DFT-r2SCAN gives AlGaIn2O6 in P-6m2 (+2.4% biaxial strain parallel to (0001), zero out-of-plane strain) a calculated minimum vertical band gap of 2.403 eV.
HSE06+D3(BJ) predicts that Sb4Te4SeS in P2/m has a calculated minimum vertical band gap of 0.145 eV.